Crystal, Case, Functional, Remark, Result
gaseous Co(OH), name: hydroxocobalt, ωB97M-V//ωB97X-D3(BJ), -, Co 4s weight in the excess-electron MO of the relaxed anion 69 %; O 2p weight in the excess-electron MO of the relaxed anion 8 %; share of the attached electron's orbital in the relaxed anion not accounted for by the isolated atoms' occupied shells 18 %; root-mean-square radius of the excess electron's orbital at the optimized anion geometry 2.2 Å
the aqueous oxidation of the Ge-H bond of GeH(SiH3)F-H (a cluster model of SiGe) by H2O2, "3 further explicit waters, etchant at 1 mol/L, multistep oxidation", DLPNO-CCSD(T)/CBS//B3LYP-D4 plus ωB97M-V/SMD solvation, "this method missed its lab check; in ωB97M-V/SMD it lies below a neighboring minimum, so is no barrier from that side", Gibbs energy change at 25 °C on going from the separated reactants to transition state 1 (Ge-O formation accompanied by 2 H transfers) 83.7 kJ/mol